Computed values

stannite Cu2CdSiTe4, titanium-on-copper substitution (TiCu), 1 in every 8 substituted | PBEsol+DMFT | long-time d-shell moment in the paramagnet (maximum over sites) 2.521 μB | maximum short-time (τ = 0) d-shell moment 2.721 μB
SrNi2Ga2 in Fddd | PET-OMat-S (machine-learned potential) | formation energy from the elements -0.41 eV per atom
V2Ru3Ir3 in P-6m2, No. 187, platinum-on-iridium substitution (Pt_Ir), 1 in every 9 substituted | hybrid DFT (HSE06) | substitution energy E_sub -0.12 eV
CsNaPH(11-20) slab in P3m1, No. 156, 20.3 Å thick | hybrid DFT (HSE06) | γ_surf 0.31 J/m2
Cd4O2SeS in I-4, No. 82 | r²SCANh | calculated bandgap energy 1.04 eV
Li5CuO4 in C2/m, No. 12, neutral missing copper atom (VCu), 40-atom host supercell | HISS (remark: doubtful) | calculated max. energy gap near EF 1.409 eV
NbWMo2 in Immm | PET-OMAD-S (machine-learned potential) | volume 15.9 Å³ per atom
Li2TiN2(11-20) slab in P-3m1, No. 164, 7.6 Å thick | DFT-PBEsol | ionisation energy 3.72 eV